{"compound": "TaMoCo5Rh", "space_group": "P4/mmm", "method": "PBEsol", "compression modulus [GPa]": 284}